DFT results

1. Al2CuLiSe4 (space group I-4, no. 82), lead replacing lithium (PbLi), 1 of 8 replaced: DFT-PBEsol (remark: doubtful) ΔE_sub 3.8 eV
2. GaNi2Sc3 (space group P4/mmm, no. 123), copper replacing nickel (CuNi), 1 of 8 replaced: MACE-MPA-0 (machine-learned potential) ΔE_sub 0.4 eV